First-principles data

formula  symmetry  theory  shear modulus [GPa]  modulus of elasticity in tension [GPa]
S4SbSc5  Immm, No. 71  r2SCAN+rVV10  56  140
Ga4O7Pb  C2/c, No. 15  DFT (r2SCAN)  32  88
monoclinic O49W18  -  DFT (r2SCAN)  104  268
RbLiSnF6  P-31c  r2SCAN+rVV10  13  35
AgBi24Sb7Se48  Cm, No. 8  r2SCAN+rVV10  9  24
Ca3Cu11  Immm, No. 71  r2SCAN+rVV10  32  81
B2C2Mo3Zr  Amm2, No. 38  DFT (r2SCAN)  185  457
CuHf2Pt  P21/m, No. 11  DFT (r2SCAN)  55  149